DFT results

| formula | system | method | remark | thermochemical threshold energy at 0 K [eV] |
|---|---|---|---|---|
| gas-phase ion-pair formation e⁻ + CH2tBu → Me2C=CH2⁺ + CH3⁻ + e⁻ | parent molecule: neopentyl radical | PBE0-D3(BJ)//ωB97X-D3(BJ) | not checked against measurements | 9.83 |